r2SCAN+rVV10 run on tetragonal CaPb₄Se₅ (#129) finished: theoretical band gap = 0.8 eV
HSE06 run on orthorhombic Zn₃H₂Cl₄ (#43) finished: theoretical band gap = 5.8 eV
HSE06 run on cubic Cs₂Mg₈Te₉ (#221) finished: theoretical band gap = 1.8 eV
HSE06 run on rhombohedral Ni₁₂O₁₃ (#148) finished: theoretical band gap = 0.0 eV
r2SCAN+rVV10 run on tetragonal LaRhC₂ (#76) finished: theoretical band gap = 0.0 eV
r²SCAN run on UNpTi (P-6m2) finished: theoretical band gap = 0.0 eV
evGW0 run on Mg2Ga2SeS4 (P-3m1) finished: theoretical band gap = 2.2 eV
HSE06 run on MgAl2SiO6 (R3) finished: theoretical band gap = 8.0 eV
DD-r2SCANH with spin-orbit coupling run on rhombohedral Zn₃InPTe₃ (#160) finished: theoretical band gap = 1.2 eV
r²SCAN run on rhombohedral CaAlZr₆N₈ (#160) finished: theoretical band gap = 0.0 eV
r2SCAN+rVV10 run on monoclinic Tl₂Sn₂TeS₄ (#15) finished: theoretical band gap = 1.5 eV
r²SCAN run on SrCaYCu2Si2S (R3m) finished: theoretical band gap = 0.0 eV